Simulation summary

Within r2SCAN+rVV10, the band of the wag of SiH2 bonded to two Si (2 modes per cell) at the reacting site before the step H* + H* → H2(g) (with one atom from each of two neighbouring top atoms that aren't dimerised (SiH-H and SiH-H); each site atom also has an outer H) on H-covered Si(001)-2×1 (2.4 nm² cell) is found to have a harmonic frequency ω of the band's lowest-frequency mode of 649 cm⁻¹ and a highest harmonic frequency in the band of 662 cm⁻¹. CaRh2Si2 (space group I4/mmm) (r2SCAN structure) was studied in PBEsol, where its resistivity–mean free path product for transport along a, constant-λ approximation equals 18.5 ×10⁻¹⁶ Ω m², its ρλ along the c axis at constant λ equals 12.9 ×10⁻¹⁶ Ω m² and its ρ$_{0λ}$ from the directionally averaged conductivity in the constant-mean-free-path approximation equals 16.2 ×10⁻¹⁶ Ω m².